Calculations on a neutral native Mg interstitial (Mg_i) in Mg-Y-Sc compound MgY2Sc (P4mm) (32-atom cell, from the pure elements) with r²SCAN+SOC (remark: doubtful: it includes the strain energy of another functional's geometry) yield a formation energy of 1.56 eV.

With r²SCAN+SOC, we obtain for neutral antisite Rh on the La sublattice (Rh_La) in lanthanum yttrium rhodium silicide (LaYRh4Si4) (P4/mmm) (40-atom cell, from the pure elements) a formation energy of 2.95 eV.